transition-state theory on r²SCAN+rVV10 run on amorphous SiO₂ with 4.1 OH/nm², (2,4-dimethylpentadienyl)(ethylcyclopentadienyl)ruthenium adsorbed on a full inhibitor layer of butylphosphonic acid (bound by BuPO3H2 + OH* → PC4H10O3* + H2O; 3.4 per nm²), less one molecule per cell,, 1.45 nm² cell, gas at 10 Pa (remark: not checked against measurements; one patch of a glass that a learned potential made; the slab has a lower form; with estimated vibrations) finished: log10 of the equilibrium fractional coverage by the intact molecule, ignoring reactions (250 °C) = -7.1
rev-vdW-DF2 run on CH₃C(CH₂)NH(ads) on Cu(111) finished: shortest bond from adsorbate C to surface Cu = 2.08 Å, shortest bond from adsorbate N to surface Cu = 1.99 Å, longest C-C bond length within the adsorbate = 1.50 Å, C-N bond length within the adsorbate = 1.33 Å
RPBE on r²SCAN geometries run on HfC (Fm-3m), shear displacement of 1/6[-1-12] across the (111) slip plane (remark: not checked against measurements; this path leads to another fault) finished: unstable stacking fault energy (also relaxed sideways) = 2685 mJ/m²
r²SCAN ΔSCF run on wurtzite ZnO (P63mc), F on O's site next to Li on Zn's site, charge 0, atom: Li with 3 O at 1.92 to 1.93 Å and 1 F at 2.12 Å, part of the defect (remark: such values missed their lab check, which had only other elements) finished: core-level Li 1s binding-energy shift (relative to Li on Zn's site at charge -1) = 0.90 eV, initial-state part of the Li 1s shift (relative to Li on Zn's site at charge -1) = 0.81 eV, final-state (screening) part of the Li 1s shift (relative to Li on Zn's site at charge -1) = 0.09 eV
HSE06-D3(BJ)//r²SCAN+rVV10 run on hydroxylated m-ZrO₂(-111), bridging OH coverage 4.5 nm⁻², reaction O-H* + Hf(MeCp)2Me(OMe) → O-Hf(MeCp)2(OMe)* + CH4 (Hf(MeCp)2Me(OMe) = methoxo(methyl)bis(methylcyclopentadienyl)hafnium), 1.33 nm² cell (remark: r2SCAN+rVV10 missed its lab check on barriers; other bonds change too) finished: transition-state energy (relative to the separated reactants) = -1.22 eV
r²SCAN run on interstitial O in non-crystalline In-Ga oxide of metal ratio In:Ga = 3:1, charge -1, with O bonded to Ga at 1.94 Å, In at 2.17 Å, In at 2.18 Å (remark: a learned potential made the glass) finished: Bader charge of that O = -1.08 e
r²SCAN run on coincidence interface of Cu(111) with Al-terminated α-Al2O3(0001), matched at 13:4 surface cells, rotated by 13.9°, Al2O3 strained by -4.2% and -4.2% (remark: an idealized interface; the partner is strained, as a thick film wouldn't be) finished: shortest Cu-Al distance across the interface = 2.61 Å, shortest Cu-O distance across the interface = 2.04 Å
PBE0-D3(BJ)//ωB97X-D3(BJ) run on gaseous PtF4, name: platinum tetrafluoride (remark: the singlet is spin-contaminated, so the true gap is probably about twice this) finished: electronic energy of the singlet relative to the triplet = 0.25 eV
r²SCAN+rVV10 run on w-ZnO:Be with Be at 4.17% of cation sites, stress-free, one quasi-random Zn46Be2O48 cell finished: volume per cation site = 22.90 Å³, c/a ratio = 1.613, mean internal parameter u = 0.3792
r²SCAN+rVV10 run on Ti(OiPr)4 adsorbed on Si0.5Ge0.5(100)-(2×1), with one H on each dimer atom, coverage 0.41 per nm², intact (remark: one random arrangement of the alloy) finished: net Bader charge on the adsorbate = -0.04 e, vacuum level shift on adsorption = -0.34 eV
RPBE on r²SCAN+rVV10 geometries run on single Ti atom adsorbed on a free-standing 1H-MoS₂ monolayer containing one substitutional Nb at one Mo site (remark: the same calculation in r2SCAN+rVV10 missed its lab check) finished: binding energy (at its deepest site, against the free atom, positive if bound) = 3.64 eV, energy relative to the free atom (at the transition state for passing through) = -0.24 eV, energy relative to an adatom on the pristine sheet (at its deepest site) = -1.56 eV, energy relative to an adatom on the pristine sheet (at the transition state for passing through) = 1.84 eV
HSE06 on r²SCAN+rVV10 geometries run on P42/nmc-phase ZrO₂ whose cation sites are 3.12% Ba and whose O sites are 1.56% vacant, the vacancies compensating the dopant, clamped to the polar phase's (111) plane at -2% biaxial strain, in its own lowest orientation, one quasi-random Zr31BaO63 cell (remark: not checked against measurements; the tetragonal cell is distorted, and is tetragonal only on average) finished: computed band gap (counting any defect levels) = 5.6 eV
r²SCAN on r²SCAN+rVV10 geometries run on hydrogenated amorphous SiC with 42 atomic percent hydrogen (simulated as Si₄₀C₄₄H₆₀), reaction Si-H + HF → Si-F + H2 of one molecule with one Si-H bond, at one 1.5 Å bond picked for a low product, with the attacked Si bonded to 1 H and 3 C, and the leaving H to 1 Si (remark: not checked against measurements; the glass is a bond-switching model) finished: energy of the molecule beside the bond before it reacts (relative to the free gas and the empty glass) = -0.31 eV
rev-vdW-DF2 run on scission of surface-bound CC(C)O into surface-bound CCO and a carbon adatom on Mo(110) finished: C-C distance in the transition state (breaking bond) = 1.89 Å, magnitude of the transition state's imaginary frequency (rigid slab) = 385 cm-1, net Bader charge on the adsorbate in the transition state = -2.03 e, zero-point correction to the forward barrier = -0.05 eV
r²SCAN+rVV10 on r²SCAN geometries run on Ru (P6₃/mmc), decohesion at a (0001) layer of interstitial hydrogen atoms, 3.95 H per nm² or 1 per 4 primitive cells of the plane, neutral cell, cut between atomic planes 2.13 Å apart (remark: not checked against measurements) finished: relaxed work of separation (both faces together) = 5.91 J/m²
r²SCAN run on GaInZnO₄ (R3m), zinc-site beryllium (Be_{Zn}), ordered model, neutral finished: displacement of Be from the lattice site = 0.05 Å